DFT results

DFT (r2SCAN) gives Co7Ti (Fm-3m, No. 225) a net magnetic moment μ of 1.32 μ_B/atom.

DFT (r2SCAN) gives BaAl2O3(TeO3) (P212121) a mean atomic volume of 16.1 Å³/atom.

DFT (r2SCAN) predicts that YRuVO6 (P-1) has a mean atomic volume of 12.2 Å³/atom.

r2SCAN+U predicts that CrO7V3 (P-1, No. 2) has a theoretical band gap of 0.37 eV.

DFT (r2SCAN) gives CsRb2In6 (Imma) a modulus of rigidity (G) of 10 GPa and an E of 26 GPa.

DFT-PBEsol gives Ni2Pd4Te (P4/mmm, No. 123) a bulk modulus B of 160 GPa.

DFT (r2SCAN) predicts that CoSiTi2VZn (Pmmn, No. 59) (remark: the magnetic order is undecided) has a net magnetic moment μ of 0.21 μ_B/atom.

DFT (r2SCAN) gives Mn7Ni8Sb8Ti (F-43m, No. 216) a largest atomic magnetic moment of 3.93 μ_B, a Js of 0.83 T, a Fermi-level spin polarization magnitude of 76 % and an energy of the lowest non-ferromagnetic order relative to the ferromagnetic state of 53 meV per magnetic atom.

DFT (r2SCAN) predicts that Ni2VAl (Fm-3m) has a ΔHf of -0.40 eV atom⁻¹.

r2SCAN+rVV10 gives Cu2HgBe2O6 (P1) a mean atomic volume of 9.8 Å³/atom.

DFT (r2SCAN) predicts that Y3SiN4F (P63mc) has a theoretical band gap of 2.28 eV.

DFT (r2SCAN) predicts that Mg2PdPt (I4/mmm, No. 139) has a net magnetic moment μ of 0.00 μ_B/atom.